Calculated properties

| Formula | Space group | System | Functional | Result |
|---|---|---|---|---|
| hexagonal Pb6Se5S | P-62m | - | MACE-MPA-0 (machine-learned potential) | ΔEf -0.5 eV per atom |
| PtPdNi2 | - | (11-20) thin film, approximately 8 Å thick, with Co on the outermost Pd sites | r2SCAN meta-GGA | vacuum work function 4.5 eV |